HSE06 on r²SCAN geometries gives a Ga atom (bonded to 4 O; 3.38 Å from the defect) at an O vacancy holding one H (charge +1; as H on metal; the missing O was bonded to 2 In, 1 Ga and 1 Zn; nearest metals In at 2.0 Å, Zn at 2.2 Å, In at 2.8 Å, Ga at 3.3 Å and Ga at 3.5 Å) in amorphous InGaZnO4 (cooled at 270 K/ps) (remark: such values missed their lab check; a learned potential made the glass; includes a lasting rearrangement of the glass) a quadrupole coupling C_Q of ⁷¹Ga of 27.5 MHz.